Computed values

[optB86b-vdW] KGaSnSe4 in No. 23: ΔEf = -0.69 eV atom⁻¹
[HSE06 hybrid DFT] La4Cu6MnS10 in No. 2: ΔEf = -1.44 eV atom⁻¹
[RPBE] scheelite-type BaWO4 in I41/a: ΔEf = -2.58 eV atom⁻¹; vs lab value: formation enthalpy = -1703 kJ/mol (298 K)
[r2SCAN0] RbBO2 in R-3c: ΔEf = -2.47 eV atom⁻¹; vs lab value: formation enthalpy = -971 kJ/mol (298 K)